{"compound": "TlGaF4", "space_group": "I-4m2", "method": "r2SCAN", "computed band gap [eV]": 3.87}